DFT results

[DFT (r2SCAN)] pseudobrookite Ga2O5Ti, (011) surface (remark: may be polar): surface energy = 1.4 J/m2
[r²SCANh] trigonal Cd5SeTe4 (P3m1): volume = 34 Å³/atom
[DFT (r2SCAN)] hexagonal Al4C12Mo8Nb8O (P6_3/mmc), without spin polarization: density = 7.33 g/cm³, cohesive energy = 6.73 eV/atom, states at Fermi level = 0.39 per eV per atom
[DFT (r2SCAN)] rhombohedral Au3Pd4 (R-3m): shear modulus = 35 GPa, Young's modulus = 98 GPa
[SCAN] orthorhombic Ba2MnTe3 (Pnma): net moment = 0.0 μB/atom
[hybrid DFT (HSE06)] rhombohedral BrK2N3 (R-3m): energy of formation = -0.7 eV/atom
[r²SCAN+rVV10] cubic Ca2Sb2O7 (calcium pyroantimonate) (Fd-3m): density = 5.27 g/cm³, energy above competing phases = 25 meV/atom, cohesive energy = 5.12 eV/atom
[hybrid DFT (HSE06)] monoclinic Ag8Ga7O16Pd (C2/m): energy of formation = -1.1 eV/atom
[hybrid DFT (HSE06)] orthorhombic CaS4Tm2 (Pnma) (remark: 4f levels left out): computed band gap = 2.4 eV
[DFT (r2SCAN)] rhombohedral Co4GaGe3 (R3): elongation of the equilibrium shape = 1, flatness of the equilibrium shape = 1, mean surface energy of the equilibrium shape = 1.415 J/m², formation energy of a 5 nm particle = 0.051 eV per atom, sphericity of the equilibrium shape = 0.94
[rev-vdW-DF2] trigonal Br4I3SeTa3 (P3m1): net moment = 0.0 μB/atom
[DFT (r2SCAN)] cubic Nb4O12Sr3 (Im-3), (110) surface: surface energy = 1.4 J/m2
[DFT (r2SCAN)] monoclinic CuO8Ta3 (P2_1/c): bulk modulus = 149 GPa
[DFT (r2SCAN)] tetragonal NaPt2Zn4 (P4_2/mnm): energy of formation = -0.4 eV/atom
[r²SCANh] orthorhombic GeO32Sn16Ti7 (I222): computed band gap with spin-orbit coupling = 1.91 eV, density = 5.50 g/cm³, energy above competing phases = 46 meV/atom
[DFT (r2SCAN)] triclinic BeNb48Si15 (P1), (011) surface: surface energy = 2.5 J/m2
[DFT (r2SCAN)] OsRh36Sn23 (R3): shear modulus = 50 GPa, Young's modulus = 136 GPa
[DFT (r2SCAN)] orthorhombic In3SbSe2 (Immm): energy of formation = -0.4 eV/atom
[DFT (r2SCAN)] cubic Hf3MgN4 (Pm-3m), (100) surface: adsorption energy of whole H2O in r2SCAN = -0.78 eV
[hybrid DFT (HSE06)] monoclinic As2STe2 (P2_1/c): computed band gap = 1.5 eV
[r²SCAN+rVV10] orthorhombic Ba5Zn6 (Cmmm): shear modulus = 7 GPa, Young's modulus = 18 GPa
[r²SCAN+rVV10] tetragonal In3Pb3Tb2 (P4mm) (remark: 4f levels left out): computed band gap = 0.0 eV
[DFT (r2SCAN)] cubic RhSbSc (F-43m), (111) surface: surface energy = 1.3 J/m2
[r²SCAN+U] Ba8HgNi7F32 (P1): bulk modulus = 61 GPa